We ran HSE06 hybrid DFT on a (112̄0)-oriented surface of Fe₂Co (P6̄m2) (6.1 Å thick layer) (remark: doubtful) and found that its work function Φ is 3.93 eV. When a (101)-oriented surface of Mg₄IrCu (P4/mmm) (9.1 Å thick layer) is calculated with r²SCAN+SOC, the work function Φ is 3.18 eV. We ran BEEF-vdW on a (110)-oriented surface of Zr₄AgZn (P4/mmm) (9.2 Å thick layer) and found that its work function Φ is 4.14 eV. We ran HSE06 hybrid DFT on a (100)-oriented surface of VPt₂Pd₆ (Fmmm) (3.8 Å thick layer) and found that its work function Φ is 4.98 eV. We ran GGA-PBEsol on a (110)-oriented surface of ZnSnBi₂ (I4̄2d) (6.9 Å thick layer) and found that its work function Φ is 4.36 eV. When a (100)-oriented surface of BaRhGe₃ (I4mm) (6.8 Å thick layer) is calculated with DFT-LDA, the work function Φ is 3.50 eV. We ran r2SCAN meta-GGA on a (001)-oriented surface of K₂NbCl₂Br₄ (C2/m) (5.9 Å thick layer) and found that its work function Φ is 4.23 eV. We ran HSE06 hybrid DFT on a (001)-oriented surface of YAl (Cmcm) (4.4 Å thick layer) and found that its work function Φ is 3.41 eV.